Compound, Case, Functional, Remark, "Height of the monolayer's topmost atom above that of the uncoated surface, excluding hydrogen atoms [Å]"
bare RuAl(110), "ordered monolayer of the alcohol C8H18O (R-OH → RO* + ½ H2, R = octyl), 3.19 molecules per nm², 2 per cell", rev-vdW-DF2, this kind of calculation missed its lab check; r2SCAN+rVV10's magnetism here may be an artefact, 7.5